{"formula": "orthorhombic Hf3Co2Ru2Si5", "sg": "Pmm2, no. 25", "xc": "BEEF-vdW", "E_f [eV/atom]": -0.51}
{"formula": "Sc3IrZn2", "sg": "I4/mmm", "case": "I4/mmm order with 56% unlike pairs", "xc": "DFT-LDA", "remark": "doubtful: it includes the strain energy of another functional's geometry", "E_f [eV/atom]": -0.60}
{"formula": "orthorhombic YInRu2O7", "sg": "Imma, no. 74", "xc": "SevenNet-l3i5 (machine-learned potential)", "remark": "not the ground state", "E_f [eV/atom]": -1.66}
{"formula": "monoclinic Pb4Sn2Te3Se3", "sg": "C2/m, no. 12", "xc": "BEEF-vdW", "E_f [eV/atom]": -0.44}